According to r2SCAN-D4//ωB97X-D3(BJ), the gas-phase dissociative electron attachment e⁻ + MoCp2F → MoCp2⁻ + F (remark: not checked against measurements) has a thermochemical threshold at 0 K of 4.11 eV.